With DD-PBE0 on r2SCAN geometries, we obtain for a single interstitial Ti atom in a-Si<sub>3</sub>N<sub>4</sub> (cell average, taking the minimum-energy configuration from each cell) (remark: not checked against measurements; a learned potential made the glass; the guest binds to a flaw of the glass in some cells) a (3+/4+) defect level above the top of the valence band of 0.22 eV and a (0/+) defect level above the top of the valence band of 2.81 eV.